Computed values

Within r2SCAN, Ti on Al's site next to interstitial H in wurtzite AlN [P63mc] (in its lowest form at each charge) (remark: the pair may not be bound; not checked against measurements) is found to have a transition level (2+/0) above Ev of 1.67 eV, a d(ET − EV)/dp, +2/0 level of -2 meV/GPa and a pressure coefficient of the depth of the (+2/0) charge transition level below the conduction band edge of 44 meV/GPa.